Simulation summary

Calculations on BH2 on the hfac-covered Ir(111) surface (1.9 hfac nm⁻²) (1.61 nm² cell, hfac: hexafluoroacetylacetonate) with rev-vdW-DF2 yield a shortest adsorbate-to-substrate B–Ir bond distance of 2.04 angstrom, a shortest adsorbate-to-substrate H–Ir bond distance of 1.80 angstrom and a longest B–H bond in the adsorbed species of 1.36 angstrom.